First-principles data

According to PBEsol on rescaled r²SCAN geometries, nickel silicide (Ni2Si) [Pnma] (remark: not checked against measurements) has a ballistic conductance per cross-sectional area of the bulk crystal for [010] transport at 300 K of 0.660 ×10¹⁵ S/m².